hybrid DFT (HSE06) predicts that In on Hf's site next to Ti on Hf's site in monoclinic HfO2 (space group P21/c) (charge 0, spin 1/2, about C1 symmetry, nucleus: O with 3 Hf at 2.04 to 2.15 Å, 2.67 Å from the atom with the most spin) (remark: a lower, rearranged state exists) has a principal ¹⁷O hyperfine value (smallest in size) of -1.00 MHz, a principal ¹⁷O hyperfine value (middle in size) of -1.16 MHz, a principal ¹⁷O hyperfine value (largest in size) of -26.7 MHz and a core-polarization part of the isotropic ¹⁷O hyperfine coupling of 7.07 MHz.